Computed values

DD-PBE0 on HSE06 geometries gives As on N's site next to Cd on Ga's site in wurtzite GaN in P63mc (charge 0, spin 1/2, about Cs symmetry, nucleus: Ga with 3 N at 1.92 to 1.94 Å and 1 As at 2.28 Å, 2.28 Å from the atom with the most spin) (remark: the isotropic part lacks core polarization) an isotropic ⁶⁹Ga hyperfine coupling a of -43.4 MHz and an axial ⁶⁹Ga hyperfine coupling b (A∥ = a + 2b) of 2.35 MHz.